Calculated properties

c-In<sub>2</sub>O<sub>3</sub>, pair made of N at the O position and Si at the In position (N<sub>O</sub>–Si<sub>In</sub>), charge +1, spin 1/2, on the In site with 6 O at a mean 2.19 Å, about C1 symmetry, nucleus: In with 1 N at 2.08 Å and 5 O at 2.16 to 2.48 Å, 2.08 Å from the atom with the most spin by DD-PBE0 on HSE06 geometries (remark: this charge is never the stable one) → ¹¹⁵In nuclear quadrupole coupling constant -285 MHz, ∫(ρ↑ − ρ↓) dV over the atom's Voronoi cell -0.009 electrons